Computed values

## H-covered 4H-SiC(11-20), neutral N atom on Si's site, 1.07 nm² cell
RPBE//r²SCAN+rVV10 results
remark: r2SCAN+rVV10 missed its lab check; the dopant has lost some of that site's bonds
segregation energy from the fifth atomic layer to the top atomic layer, with that site's H gone to the gas as ½ H2 (negative if favourable): -3.23 eV

## aqueous cleavage of the Si-Si bond of SiH₃-SiH₃ (a cluster model of silicon) by F⁻, 1 M etchant, 2 more waters treated explicitly, associative channel
PBE0-D3(BJ)/SMD//B3LYP-D4 results
remark: this method missed its lab check
free energy of the pre-reaction complex with respect to the isolated reactants at 25 °C: 32.2 kJ mol⁻¹
ΔG of TS1 for Si-F bond formation at 25 °C with respect to the separate reactants: 47.3 kJ mol⁻¹
free energy of intermediate 1 (adduct) at 25 °C with respect to the separated reactants: 41.7 kJ mol⁻¹
second-intermediate free energy referenced to the free reactants (bond broken, entering group bonded to the centre, 25 °C): 83.2 kJ mol⁻¹
relative free energy ΔG of the bond-cleaved intermediate Int3 bearing a new group on the centre at 25 °C (separated reactants taken as zero): 77.4 kJ mol⁻¹
G(TS4) − G(separated reactants) for H transfer at 25 °C: 72.8 kJ mol⁻¹

## OH⁻-induced splitting of Ti(OH)F₂-OTi(OH)₃ (TiO₂ model cluster) at its Ti–O bond under aqueous conditions, hydrolysis reaction, 3 additional explicit waters, etchant concentration 1 mol/L
PBE0-D3(BJ)/SMD//B3LYP-D4 results
remark: this method missed its lab check; includes the metal's uptake of water; the metal may hold too few waters; forms with a further bridge, which can be much lower, were left out
free energy of the pre-reaction complex with respect to the isolated reactants at 25 °C: -70.5 kJ mol⁻¹
free energy barrier to Ti–O bond breaking measured from the isolated reactants at 25 °C: -25.3 kJ mol⁻¹
ΔG_PC relative to isolated reactants (T = 25 °C): -28.3 kJ mol⁻¹

## Aurivillius-phase SrBi₂Ta₂O₉ in Cmc2₁, point defect Pt_Ta, chemical potentials referenced to the elemental phases
DFT-HSE06 results
remark: a lower state may be missing; a hybrid suits this metal reservoir poorly; not checked against measurements
E_f(q = -3, E_F = E_VBM): 17.89 eV

## rock-salt PbS, point defect Ca_Pb, chemical potentials referenced to the elemental phases
r²SCAN+rVV10 with HSE06 band edges results
remark: not checked against measurements
midgap formation energy: -3.50 eV
most stable charge state with the Fermi level at midgap: 0.00 e

## gaseous NbCl5(PMe3)⁻, doublet, anion of: pentachloro(trimethylphosphine)niobium
ωB97X-D3(BJ) results
ZPE: 3.316 eV

## the reaction Sc(Me-amd)2* + H* → Sc(Me-amd)* + HMe-amd* on Sc/Si-terminated ScSi(010) (axes c < a < b), HMe-amd: N,N'-dimethylacetamidine, Me-amd: N,N'-dimethylacetamidinate
optB88-vdW//rev-vdW-DF2 results
remark: this method puts whole depositions too far uphill
reaction energy with each species adsorbed separately: 2.60 eV

## bare GaN(101̄0) surface, reaction N2H4(g) → N2H3* + H* (dissociative adsorption; N2H3 goes to the Ga atom and H to the N atom) at two top atoms that face each other across a trough (bare Ga and bare N), 1.32 nm² slab cell
rev-vdW-DF2//r²SCAN+rVV10 results
remark: not checked against measurements
reactant adsorption energy (negative if bound): -2.01 eV
energy of the product relative to the separated reactants: -2.39 eV